DFT-r2SCAN run on HfTiTe4 (P-4m2) finished: calculated energy gap = 0.00 eV
DFT-PBEsol run on W2GeSi3 (P2/m), under +1.12% shear between [001] and [010] finished: calculated energy gap = 0.00 eV
PBE0 run on Hf4SSe6Te (Pm) (remark: doubtful: the run may have ended in a false, metastable or unconverged electronic or spin state) finished: calculated energy gap = 0.00 eV
SCAN run on LiPdSi2 (Cmcm) finished: calculated energy gap = 0.00 eV
rev-vdW-DF2 run on Al3B5N8 (Pmm2), under 2 GPa finished: calculated energy gap = 2.81 eV
PW91 run on RbLaCuO3 (Imm2), at 6 GPa finished: calculated energy gap = 0.00 eV
DFT-PBE run on TaAlAs (C2), same cell size and shape as TaGaAs finished: calculated energy gap = 0.00 eV
HSE06@PBE run on RbAlSiO4 (P63) finished: calculated energy gap = 6.23 eV